Relaxed structures from a DFT study of these cases:
- an N vacancy with added 2 H near the interface of Al2O3 on GaN(0001)
- an N vacancy near the interface of Al2O3 on GaN(0001)

They can include metastable forms and reference structures, such as a clean host or a free molecule. Learned potentials proposed many of the starting structures, and made any amorphous part.

A periodic cell (Al52Ga75H6N74O79, charge +3), relaxed in r2SCAN:
286
Lattice="11.4785 0 0 -0.4415 11.47 0 -0.3313 -0.3754 23.6772" pbc="T T T"
N 2.529 4.003 0.049
N 7.855 5.497 0.043
N 0.793 10.097 0.037
N 8.733 2.46 0.107
N 10.939 4.786 0.098
N 6.539 0.175 0.219
N 0.331 1.693 0.178
N 4.753 6.26 0.163
N 6.962 8.553 0.153
N 3.906 9.371 0.175
N 1.681 7.066 0.275
N 10.032 7.834 0.296
N 9.15 10.894 0.281
Ga 5.161 1.486 0.641
Ga 2.156 2.197 0.66
Ga 10.466 3.011 0.739
Ga 7.349 3.737 0.654
Ga 4.311 4.461 0.719
Ga 1.212 5.213 0.724
Ga 2.546 10.633 0.713
Ga 8.296 0.737 0.832
Ga 9.568 6 0.777
Ga 6.56 6.749 0.754
Ga 3.511 7.582 0.753
Ga 0.315 8.381 0.779
Ga 5.675 9.835 0.796
Ga 10.957 11.348 0.772
Ga 8.675 9.094 0.87
N 5.191 1.445 2.649
N 2.105 2.212 2.654
N 10.502 2.978 2.71
N 7.396 3.731 2.671
N 4.303 4.49 2.705
N 1.221 5.255 2.731
N 9.611 6.017 2.747
N 6.528 6.788 2.73
N 3.452 7.567 2.745
N 5.654 9.858 2.748
N 2.541 10.626 2.705
N 10.951 11.379 2.731
N 8.289 0.694 2.77
N 0.345 8.338 2.769
N 8.726 9.093 2.807
Ga 1.677 7.047 3.043
Ga 6.511 0.191 3.341
Ga 3.438 0.958 3.285
Ga 0.349 1.704 3.33
Ga 8.723 2.486 3.347
Ga 5.645 3.215 3.308
Ga 2.557 3.971 3.326
Ga 7.836 5.495 3.34
Ga 4.775 6.258 3.327
Ga 3.884 9.373 3.322
Ga 10.923 4.747 3.357
Ga 10.04 7.796 3.364
Ga 6.957 8.568 3.382
Ga 0.792 10.132 3.362
Ga 9.175 10.889 3.378
N 6.517 0.182 5.303
N 3.433 0.97 5.268
N 0.348 1.697 5.306
N 8.737 2.471 5.314
N 5.641 3.23 5.283
N 2.539 3.999 5.305
N 10.94 4.761 5.326
N 7.849 5.515 5.304
N 4.741 6.286 5.296
N 10.077 7.796 5.331
N 6.967 8.58 5.336
N 3.867 9.357 5.294
N 0.796 10.108 5.329
N 9.188 10.878 5.339
H 1.693 7.12 5.507
Ga 2.572 10.68 5.841
Ga 5.201 1.455 5.929
Ga 7.405 3.735 5.946
Ga 4.323 4.489 5.927
Ga 6.548 6.79 5.949
Ga 5.663 9.882 5.947
Ga 11.374 -0.062 5.986
Ga 8.287 0.684 5.952
Ga 2.099 2.186 5.961
Ga 10.486 2.943 5.976
Ga 9.596 6.018 5.976
Ga 3.576 7.61 5.991
Ga 0.225 8.44 6.046
Ga 8.729 9.101 5.971
Ga 1.17 5.064 6.066
H 2.164 9.558 7.593
N -0.101 -0.083 7.944
N 8.285 0.67 7.904
N 5.153 1.415 7.879
N 2.086 2.177 7.923
N 10.517 2.955 7.932
N 7.407 3.727 7.894
N 4.308 4.495 7.863
N 9.601 6.013 7.916
N 6.535 6.804 7.888
N 3.423 7.574 7.895
N 8.777 9.083 7.918
N 5.663 9.873 7.891
N 2.514 10.492 7.856
N 1.215 5.259 7.961
N 0.357 8.325 7.952
Ga 5.637 3.218 8.508
Ga 4.782 6.267 8.508
Ga 6.999 8.597 8.531
Ga 6.52 0.199 8.567
Ga 3.43 0.993 8.617
Ga 8.732 2.447 8.552
Ga 2.584 3.963 8.569
Ga 10.874 4.74 8.615
Ga 7.831 5.512 8.574
Ga 1.679 7.047 8.613
Ga 10.039 7.763 8.616
Ga 3.984 9.327 8.611
Ga 9.159 10.881 8.596
Ga 0.326 1.677 8.655
Ga 0.625 10.11 8.743
N 5.625 3.236 10.422
N 4.778 6.31 10.413
N 6.486 0.24 10.499
N 3.389 0.894 10.522
N 8.742 2.443 10.478
N 2.598 3.961 10.504
N 7.81 5.524 10.524
N 10.068 7.743 10.546
N 6.989 8.658 10.451
N 3.862 9.363 10.499
N 9.216 10.878 10.532
N 0.337 1.625 10.63
N 10.874 4.738 10.562
N 1.697 7.021 10.561
N 0.782 10.01 10.628
Ga 1.222 5.202 11.03
Ga 7.389 3.706 11.059
Ga 4.381 4.541 11.086
Ga 6.511 6.86 11.098
Ga 3.492 7.571 11.116
Ga 8.771 9.104 11.123
Ga 5.652 9.921 11.104
Ga 8.277 0.666 11.197
Ga 5.152 1.505 11.179
Ga 2.113 2.197 11.219
Ga 10.468 2.922 11.173
Ga 2.537 10.589 11.239
Ga 9.526 6.01 11.308
Ga 0.326 8.21 11.301
Ga -0.536 11.279 11.367
H 8.303 0.584 12.725
O 1.107 5.028 12.844
O 6.589 7.401 12.845
O 4.765 1.931 12.932
O 7.314 3.339 12.866
O 4.797 4.775 12.908
O 3.896 7.513 12.896
O 9.083 8.958 12.935
O 5.322 10.023 12.893
O 1.833 2.441 13.033
O 10.395 3.004 13.088
O 9.038 6.128 13.142
O -0.256 10.714 13.13
O 2.544 10.812 13.088
O 0.23 7.834 13.167
Al 8.145 7.673 13.695
Al 5.606 3.29 13.755
Al 0.513 3.592 13.811
Al 5.301 8.411 13.835
Al 8.718 2.904 13.91
Al 4.063 6.066 13.918
Al 0.862 6.376 13.965
Al 4.142 10.934 13.972
Al 10.565 9.195 14.121
Al 1.135 11.105 14.355
Al 2.858 2.372 14.508
O 2.465 6.176 14.747
O 8.672 1.324 14.751
O -0.263 5.225 14.842
Al 9.36 5.738 14.933
O 6.966 8.638 14.862
O 5.56 0.495 15.013
O 4.132 3.576 14.98
O 4.255 9.446 14.983
O 5.091 6.87 15.074
O 9.64 7.631 15.106
O 3.091 0.701 15.178
O 0.453 0.753 15.247
O 6.677 2.981 15.215
O 8.976 4.031 15.187
O 0.702 9.562 15.231
O 9.444 10.261 15.241
O 1.39 3.122 15.339
Al 10.168 0.519 15.402
Al 7.049 1.18 15.603
O 7.546 5.966 15.664
Al 7.957 9.659 15.957
Al 6.507 7.334 16.146
Al 7.455 4.24 16.283
Al 4.528 0.853 16.507
Al 2.481 6.524 16.481
Al -0.1 5.157 16.65
O 7.256 11.11 16.577
Al 0.646 2.029 16.659
Al 4.323 3.962 16.713
Al 4.098 9.192 16.675
O 10.332 1.562 16.82
O 0.76 6.675 16.769
O 2.654 8.224 16.858
Al 0.96 8.949 16.876
O 9.766 5.84 16.974
Al 9.592 7.619 17.042
O 7.956 8.289 17.097
O 6.159 1.47 17.214
O 3.799 2.365 17.263
O 5.901 4.537 17.342
O 3.189 5.205 17.408
O 5.341 8.075 17.364
O 10.737 8.905 17.439
O 0.137 3.665 17.522
O 3.999 10.777 17.479
O 8.49 3.848 17.774
Al 9.488 2.458 18.045
Al 7.124 0.373 18.093
O 1.523 1.43 18.15
O 1.537 9.819 18.454
Al 9.053 5.371 18.712
O 8.48 1.177 18.774
Al 3.269 2.307 18.95
O 9.676 7.208 19.021
Al 5.069 7.683 19.07
Al 10.279 9.34 19.106
Al 1.542 -0.038 19.178
Al 5.877 4.636 19.167
O 5.908 10.794 19.27
O -0.626 11.05 19.286
Al 0.313 3.478 19.377
O 2.149 3.677 19.418
Al 2.911 5.333 19.37
O 4.634 6.013 19.416
O 1.634 6.644 19.423
O 8.693 10.132 19.394
Al 4.099 10.657 19.374
O 10.545 2.225 19.474
O 10.68 4.955 19.512
O 3.744 8.816 19.461
O 3.389 0.594 19.605
Al 1.931 8.447 19.645
Al 9.869 0.518 19.687
O 4.806 3.264 19.653
O 7.51 5.211 19.703
Al -0.221 6.68 19.842
O 6.496 8.093 19.948
Al 7.117 9.685 19.869
O 0.094 8.517 20.09
O 1.577 -0.293 21.132
O 6.718 2.059 21.348
O 0.518 3.598 21.318
O 3.021 5.17 21.308
O 3.981 10.629 21.337
O 9.336 0.644 21.422
Al 5.233 2.93 21.515
O 5.792 4.758 21.541
O 2.026 8.629 21.478
O 3.414 2.282 21.557
O 8.936 3.856 21.577
Al 7.583 5.128 21.625
O 10.791 6.335 21.587
O 7.235 9.758 21.646
Al 3.16 0.457 21.651
O 8.013 6.913 21.735
Al 0.466 9.588 21.745
Al 2.233 3.641 21.802
O 4.83 7.638 21.756
O 10.025 9.267 21.769
Al 8.336 2.131 21.887
Al 10.588 4.52 21.86
Al 6.628 8.068 21.878
Al 4.476 5.893 21.963
Al 3.661 9.001 21.976
Al 9.614 7.532 22.136
Al 8.759 10.484 22.129
H -0.028 1.298 22.833
H 6.246 -0.228 22.874
H 1.343 6.724 22.929
N 3.089 0.513 23.647
N 5.26 2.864 23.651

A periodic cell (Al52Ga75H6N74O79, charge +3), relaxed in r2SCAN:
286
Lattice="11.4785 0 0 -0.4415 11.47 0 -0.3313 -0.3754 23.6772" pbc="T T T"
N 7.859 5.497 0.041
N 0.792 10.098 0.033
N 8.736 2.462 0.105
N 2.529 4.004 0.058
N 10.943 4.788 0.102
N 6.539 0.179 0.22
N 0.335 1.694 0.182
N 4.754 6.262 0.164
N 6.964 8.556 0.151
N 3.907 9.375 0.176
N 1.683 7.068 0.278
N 10.035 7.836 0.295
N 9.152 10.895 0.281
Ga 5.159 1.487 0.648
Ga 2.159 2.196 0.669
Ga 10.468 3.011 0.739
Ga 7.351 3.738 0.652
Ga 4.313 4.462 0.719
Ga 1.215 5.218 0.733
Ga 6.564 6.751 0.749
Ga 2.544 10.637 0.71
Ga 8.298 0.738 0.83
Ga 9.57 6.003 0.777
Ga 3.512 7.586 0.757
Ga 0.319 8.383 0.782
Ga 5.677 9.839 0.794
Ga 10.959 11.349 0.774
Ga 8.678 9.095 0.868
N 5.186 1.443 2.656
N 2.109 2.21 2.663
N 10.504 2.978 2.71
N 7.397 3.731 2.67
N 4.304 4.488 2.704
N 1.225 5.259 2.74
N 9.614 6.017 2.747
N 6.536 6.789 2.724
N 5.655 9.862 2.746
N 2.536 10.632 2.694
N 10.953 11.38 2.732
N 8.29 0.695 2.768
N 3.457 7.575 2.753
N 0.348 8.342 2.771
N 8.727 9.094 2.805
Ga 1.68 7.052 3.064
Ga 6.513 0.194 3.342
Ga 3.435 0.949 3.312
Ga 0.352 1.704 3.333
Ga 8.724 2.486 3.345
Ga 5.646 3.211 3.308
Ga 2.559 3.969 3.328
Ga 7.84 5.493 3.338
Ga 4.784 6.254 3.311
Ga 3.879 9.396 3.314
Ga 10.926 4.747 3.354
Ga 10.042 7.798 3.36
Ga 6.957 8.571 3.375
Ga 0.798 10.137 3.371
Ga 9.177 10.891 3.376
N 6.518 0.182 5.304
N 3.426 0.938 5.289
N 0.35 1.701 5.307
N 8.734 2.467 5.313
N 5.642 3.224 5.284
N 2.545 3.993 5.312
N 10.932 4.754 5.326
N 7.85 5.513 5.303
N 4.747 6.284 5.282
N 10.072 7.794 5.327
N 6.962 8.582 5.332
N 3.862 9.388 5.289
N 0.79 10.112 5.331
N 9.187 10.879 5.336
H 1.767 7.177 5.407
Ga 3.538 7.632 5.845
Ga 5.192 1.447 5.936
Ga 7.406 3.732 5.946
Ga 4.334 4.485 5.922
Ga 6.548 6.792 5.935
Ga 5.656 9.883 5.936
Ga 11.372 -0.057 5.991
Ga 8.286 0.679 5.951
Ga 2.108 2.168 5.973
Ga 10.479 2.93 5.978
Ga 9.595 6.019 5.976
Ga 0.205 8.464 6.046
Ga 8.723 9.104 5.966
Ga 2.544 10.649 5.964
Ga 1.15 5.001 6.081
H 3.146 6.376 7.548
N 3.345 7.363 7.782
N -0.074 -0.097 7.941
N 8.291 0.655 7.903
N 5.17 1.432 7.883
N 2.094 2.197 7.93
N 10.516 2.943 7.933
N 7.416 3.729 7.896
N 4.319 4.509 7.869
N 9.615 6.014 7.917
N 6.575 6.81 7.879
N 0.316 8.326 7.938
N 8.759 9.089 7.912
N 5.621 9.851 7.884
N 2.523 10.603 7.91
N 1.212 5.257 7.969
Ga 5.646 3.205 8.51
Ga 6.987 8.611 8.534
Ga 6.521 0.204 8.559
Ga 3.423 0.938 8.594
Ga 0.342 1.665 8.65
Ga 8.733 2.435 8.553
Ga 2.594 3.949 8.588
Ga 10.867 4.723 8.62
Ga 7.861 5.503 8.576
Ga 4.908 6.227 8.562
Ga 10.017 7.78 8.618
Ga 3.897 9.493 8.598
Ga 0.776 10.105 8.65
Ga 9.192 10.877 8.592
Ga 1.541 7.067 8.662
N 5.631 3.241 10.424
N 4.789 6.31 10.432
N 6.482 0.233 10.491
N 3.397 0.907 10.532
N 8.741 2.437 10.48
N 2.602 3.967 10.518
N 7.815 5.524 10.525
N 10.065 7.745 10.549
N 6.987 8.656 10.451
N 3.848 9.349 10.472
N 9.217 10.878 10.526
N 0.344 1.626 10.628
N 10.873 4.733 10.566
N 1.683 7.023 10.575
N 0.794 10.007 10.585
Ga 1.218 5.195 11.04
Ga 7.394 3.704 11.063
Ga 4.384 4.532 11.102
Ga 6.527 6.862 11.114
Ga 3.487 7.569 11.107
Ga 8.77 9.109 11.123
Ga 5.646 9.915 11.092
Ga 8.276 0.657 11.192
Ga 5.149 1.506 11.177
Ga 2.121 2.193 11.226
Ga 10.47 2.911 11.174
Ga 2.524 10.603 11.233
Ga 9.532 6.013 11.312
Ga 0.319 8.24 11.306
Ga -0.52 11.267 11.329
H 8.286 0.571 12.721
O 4.78 1.936 12.934
O 7.317 3.351 12.87
O 4.799 4.782 12.915
O 1.106 5.033 12.852
O 6.59 7.405 12.852
O 3.888 7.508 12.886
O 9.08 8.961 12.934
O 5.302 10.014 12.877
O 1.833 2.452 13.041
O 10.394 3.006 13.088
O 9.035 6.131 13.142
O -0.25 10.705 13.105
O 2.541 10.816 13.084
O 0.226 7.841 13.169
Al 8.147 7.678 13.702
Al 5.609 3.295 13.758
Al 0.508 3.595 13.815
Al 5.294 8.41 13.834
Al 8.72 2.907 13.91
Al 4.051 6.068 13.924
Al 0.852 6.382 13.971
Al 4.137 10.934 13.968
Al 10.565 9.201 14.112
Al 1.13 11.117 14.335
Al 2.851 2.384 14.521
O 8.667 1.326 14.746
O -0.274 5.224 14.839
O 2.455 6.187 14.755
Al 9.352 5.738 14.933
O 6.963 8.644 14.864
O 5.559 0.488 15.012
O 4.128 3.588 14.982
O 4.247 9.445 14.979
O 5.088 6.877 15.067
O 9.64 7.631 15.104
O 3.086 0.709 15.176
O 0.441 0.765 15.221
O 6.673 2.982 15.219
O 8.977 4.029 15.192
O 0.701 9.584 15.229
O 9.443 10.259 15.234
Al 10.159 0.517 15.394
O 1.381 3.131 15.352
Al 7.045 1.18 15.602
O 7.539 5.964 15.655
Al 7.957 9.661 15.959
Al 6.505 7.335 16.143
Al 7.456 4.239 16.287
Al 4.526 0.852 16.505
Al 2.458 6.52 16.496
Al -0.121 5.131 16.648
O 7.262 11.115 16.578
Al 0.637 2.016 16.656
Al 4.327 3.967 16.715
Al 4.088 9.186 16.672
O 10.328 1.529 16.828
O 0.749 6.626 16.801
O 2.63 8.228 16.856
Al 0.965 9.009 16.883
O 9.751 5.839 16.972
Al 9.602 7.621 17.039
O 7.96 8.286 17.094
O 6.156 1.468 17.213
O 3.8 2.368 17.259
O 5.905 4.541 17.346
O 3.198 5.21 17.413
O 5.334 8.073 17.36
O 10.744 8.912 17.438
O 0.09 3.635 17.522
O 3.992 10.775 17.474
O 8.491 3.844 17.777
Al 9.507 2.463 18.044
Al 7.13 0.38 18.094
O 1.522 1.424 18.14
O 1.543 9.837 18.461
Al 9.053 5.372 18.71
O 8.482 1.188 18.777
Al 3.27 2.312 18.945
O 9.684 7.217 19.018
Al 5.068 7.685 19.068
Al 10.274 9.334 19.11
Al 1.538 -0.028 19.189
Al 5.879 4.64 19.171
O 5.906 10.8 19.265
O -0.628 11.046 19.295
Al 0.311 3.478 19.382
O 2.143 3.68 19.401
Al 2.915 5.332 19.371
O 4.636 6.016 19.423
O 1.645 6.647 19.432
O 8.688 10.135 19.386
Al 4.096 10.661 19.369
O 10.55 2.22 19.486
O 10.684 4.959 19.504
O 3.745 8.819 19.456
O 3.39 0.603 19.606
Al 1.935 8.451 19.645
Al 9.866 0.517 19.686
O 4.803 3.27 19.652
O 7.513 5.215 19.703
Al -0.213 6.681 19.836
O 6.496 8.097 19.945
Al 7.113 9.691 19.868
O 0.1 8.519 20.088
O 1.578 -0.285 21.135
O 6.72 2.067 21.346
O 0.523 3.605 21.319
O 3.024 5.165 21.309
O 3.981 10.633 21.335
O 9.334 0.643 21.422
Al 5.233 2.934 21.516
O 5.795 4.761 21.542
O 2.029 8.636 21.478
O 3.415 2.288 21.56
O 8.941 3.859 21.578
Al 7.587 5.13 21.625
O 10.794 6.336 21.583
O 7.234 9.762 21.644
Al 3.163 0.462 21.652
O 8.015 6.915 21.734
Al 0.467 9.592 21.743
Al 2.233 3.642 21.815
O 4.831 7.641 21.756
O 10.024 9.267 21.762
Al 8.338 2.133 21.884
Al 10.592 4.524 21.866
Al 6.629 8.071 21.875
Al 4.477 5.896 21.962
Al 3.663 9.005 21.977
Al 9.617 7.534 22.134
Al 8.76 10.484 22.129
H -0.02 1.299 22.837
H 6.244 -0.221 22.874
H 1.346 6.725 22.931
N 3.091 0.516 23.646
N 5.262 2.864 23.653

A periodic cell (Al52Ga75H6N74O79, charge +2, net moment 1 μB), relaxed in r2SCAN:
286
Lattice="11.4785 0 0 -0.4415 11.47 0 -0.3313 -0.3754 23.6772" pbc="T T T"
N 2.531 3.98 0.035
N 7.849 5.493 0.049
N 0.791 10.074 0.048
N 8.721 2.449 0.107
N 10.922 4.77 0.078
N 6.529 0.163 0.232
N 0.327 1.674 0.175
N 4.741 6.257 0.179
N 6.96 8.546 0.164
N 3.899 9.352 0.193
N 1.675 7.046 0.253
N 10.04 7.828 0.309
N 9.145 10.882 0.289
Ga 5.152 1.477 0.661
Ga 2.152 2.178 0.667
Ga 10.46 2.996 0.736
Ga 7.343 3.733 0.666
Ga 4.3 4.457 0.732
Ga 1.203 5.195 0.704
Ga 2.541 10.619 0.735
Ga 8.289 0.725 0.842
Ga 9.567 5.994 0.787
Ga 6.547 6.744 0.774
Ga 3.477 7.565 0.802
Ga 0.335 8.349 0.825
Ga 5.664 9.821 0.82
Ga 10.957 11.328 0.787
Ga 8.678 9.081 0.89
N 2.107 2.174 2.649
N 1.201 5.17 2.641
N 5.182 1.44 2.663
N 10.487 2.947 2.698
N 7.391 3.728 2.676
N 4.298 4.487 2.709
N 6.516 6.784 2.746
N 2.539 10.611 2.71
N 10.951 11.357 2.736
N 8.282 0.681 2.775
N 9.61 6.011 2.752
N 3.413 7.548 2.775
N 0.373 8.3 2.798
N 8.73 9.079 2.823
N 5.644 9.846 2.764
Ga 1.653 6.933 3.217
Ga 3.434 0.927 3.329
Ga 0.348 1.686 3.337
Ga 5.637 3.214 3.324
Ga 2.547 3.937 3.318
Ga 10.92 4.717 3.344
Ga 6.503 0.183 3.36
Ga 8.715 2.475 3.357
Ga 7.836 5.496 3.355
Ga 4.752 6.266 3.357
Ga 10.065 7.792 3.393
Ga 6.957 8.565 3.404
Ga 3.867 9.357 3.365
Ga 0.8 10.11 3.398
Ga 9.176 10.881 3.394
H 1.544 6.353 4.837
N 6.525 0.207 5.313
N 3.436 0.944 5.294
N 0.341 1.716 5.304
N 8.727 2.474 5.319
N 5.641 3.249 5.29
N 2.556 3.936 5.289
N 10.903 4.727 5.31
N 7.846 5.537 5.313
N 4.703 6.327 5.325
N 3.904 9.419 5.319
N 0.779 10.187 5.344
N 9.183 10.887 5.349
N 10.129 7.814 5.357
N 6.978 8.593 5.353
Ga 5.19 1.47 5.946
Ga 4.306 4.51 5.929
Ga 1.184 5.096 5.944
H 1.845 7.859 5.865
Ga 11.369 -0.033 6
Ga 8.287 0.694 5.965
Ga 2.105 2.173 5.973
Ga 10.48 2.951 5.977
Ga 7.405 3.751 5.952
Ga 9.614 6.034 5.973
Ga 6.529 6.806 5.96
Ga 3.547 7.696 6.047
Ga 8.753 9.101 5.984
Ga 5.673 9.909 5.966
Ga 2.554 10.66 5.984
Ga 0.297 8.499 6.094
N 8.302 0.681 7.917
N 5.18 1.462 7.891
N 2.097 2.214 7.931
N 10.525 2.968 7.934
N 7.421 3.749 7.899
N 4.319 4.524 7.867
N 1.228 5.297 7.884
N 9.612 6.036 7.917
N 6.546 6.823 7.899
N 8.77 9.1 7.93
N 5.641 9.897 7.911
N 2.534 10.642 7.93
N -0.073 -0.077 7.954
N 3.454 7.593 7.952
N 0.331 8.348 8.002
Ga 5.642 3.242 8.509
Ga 2.581 3.994 8.537
Ga 4.789 6.298 8.519
Ga 6.982 8.627 8.532
Ga 6.521 0.22 8.566
Ga 3.431 0.948 8.594
Ga 0.351 1.685 8.645
Ga 8.743 2.464 8.55
Ga 10.908 4.765 8.577
Ga 7.849 5.534 8.569
Ga 1.684 7.082 8.582
Ga 10.05 7.795 8.624
Ga 3.878 9.402 8.578
Ga 9.198 10.891 8.596
Ga 0.796 10.125 8.661
N 5.637 3.263 10.428
N 4.793 6.328 10.428
N 6.498 0.262 10.505
N 3.404 0.937 10.54
N 8.75 2.461 10.481
N 2.602 3.993 10.488
N 10.888 4.757 10.54
N 7.824 5.541 10.524
N 6.995 8.676 10.457
N 3.862 9.393 10.498
N 9.229 10.893 10.538
N 0.35 1.647 10.628
N 1.704 7.042 10.552
N 10.071 7.76 10.56
N 0.808 10.035 10.605
Ga 1.23 5.231 11.017
Ga 7.396 3.729 11.06
Ga 4.382 4.564 11.082
Ga 6.522 6.877 11.095
Ga 3.498 7.601 11.101
Ga 8.774 9.123 11.124
Ga 5.644 9.938 11.085
Ga 8.285 0.685 11.189
Ga 5.151 1.533 11.178
Ga 2.127 2.228 11.207
Ga 10.482 2.944 11.157
Ga 2.543 10.629 11.239
Ga -0.066 -0.18 11.338
Ga 9.541 6.026 11.299
Ga 0.342 8.247 11.277
H 8.336 0.601 12.721
O 1.101 5.047 12.835
O 6.603 7.399 12.848
O 4.786 1.945 12.943
O 7.322 3.362 12.871
O 4.788 4.784 12.914
O 3.902 7.524 12.891
O 9.087 8.974 12.94
O 5.348 10.02 12.888
O 1.843 2.471 13.032
O 10.4 3.022 13.08
O 9.049 6.134 13.142
O -0.241 10.728 13.118
O 2.561 10.834 13.104
O 0.235 7.86 13.162
Al 8.159 7.68 13.692
Al 5.609 3.309 13.755
Al 0.517 3.608 13.801
Al 5.314 8.406 13.824
Al 8.729 2.913 13.9
Al 4.054 6.079 13.916
Al 0.855 6.394 13.953
Al 4.17 10.918 13.955
Al 10.58 9.213 14.103
Al 1.145 11.13 14.349
Al 2.855 2.395 14.513
O 8.665 1.332 14.745
O 2.455 6.194 14.747
O -0.266 5.238 14.838
Al 9.36 5.739 14.929
O 6.975 8.637 14.863
O 5.548 0.493 15.015
O 4.13 3.591 14.99
O 4.269 9.44 14.979
O 5.095 6.87 15.07
O 9.645 7.632 15.108
O 3.066 0.736 15.207
O 0.442 0.773 15.229
O 6.67 2.986 15.221
O 8.98 4.03 15.19
O 0.708 9.592 15.236
O 9.45 10.265 15.237
O 1.379 3.142 15.343
Al 10.162 0.525 15.392
Al 7.038 1.184 15.598
O 7.546 5.962 15.667
Al 7.965 9.659 15.954
Al 6.51 7.334 16.141
Al 7.457 4.239 16.285
Al 4.511 0.855 16.505
Al 2.465 6.523 16.486
Al -0.108 5.141 16.644
O 7.255 11.11 16.568
Al 0.642 2.025 16.653
Al 4.324 3.967 16.721
Al 4.097 9.186 16.669
O 10.325 1.547 16.822
O 0.755 6.644 16.802
O 2.64 8.229 16.849
Al 0.965 8.992 16.883
O 9.76 5.836 16.976
Al 9.604 7.618 17.036
O 7.965 8.289 17.097
O 6.152 1.464 17.212
O 3.802 2.372 17.278
O 5.904 4.537 17.35
O 3.192 5.211 17.411
O 5.342 8.072 17.362
O 10.744 8.909 17.442
O 0.113 3.648 17.523
O 3.992 10.773 17.472
O 8.489 3.842 17.778
Al 9.491 2.453 18.046
Al 7.121 0.366 18.086
O 1.512 1.422 18.148
O 1.54 9.827 18.463
Al 9.052 5.37 18.711
O 8.475 1.172 18.773
Al 3.282 2.309 18.966
O 9.682 7.213 19.019
Al 5.069 7.68 19.068
Al 10.273 9.327 19.115
Al 1.535 -0.035 19.189
Al 5.878 4.639 19.175
O 5.903 10.789 19.265
O -0.632 11.041 19.296
Al 0.311 3.47 19.377
O 2.148 3.675 19.41
Al 2.913 5.332 19.374
O 4.635 6.012 19.414
O 1.638 6.641 19.436
O 3.741 8.809 19.446
O 8.685 10.126 19.39
Al 4.092 10.648 19.37
O 10.541 2.216 19.479
O 10.677 4.951 19.51
O 3.388 0.588 19.604
Al 9.861 0.509 19.689
O 4.81 3.266 19.66
O 7.511 5.217 19.705
Al 1.932 8.445 19.652
Al -0.219 6.676 19.843
Al 7.111 9.683 19.876
O 6.493 8.09 19.952
O 0.097 8.513 20.094
O 1.575 -0.299 21.138
O 6.707 2.048 21.349
O 0.516 3.596 21.31
O 3.026 5.158 21.307
O 3.977 10.613 21.337
O 9.325 0.635 21.423
O 3.413 2.271 21.544
Al 5.228 2.928 21.526
O 5.789 4.759 21.548
O 2.029 8.627 21.481
O 8.922 3.846 21.569
Al 7.58 5.129 21.636
O 10.782 6.328 21.582
Al 3.161 0.445 21.661
O 8.014 6.913 21.743
O 7.23 9.755 21.651
Al 2.231 3.63 21.803
O 4.827 7.633 21.76
O 10.021 9.262 21.768
Al 0.467 9.579 21.761
Al 8.324 2.123 21.89
Al 10.577 4.511 21.852
Al 6.625 8.065 21.89
Al 4.469 5.89 21.984
Al 3.658 8.992 22.002
Al 8.756 10.477 22.14
Al 9.618 7.528 22.153
H -0.03 1.274 22.831
H 6.232 -0.241 22.887
H 1.346 6.73 22.91
N 3.089 0.496 23.646
N 5.254 2.856 23.655
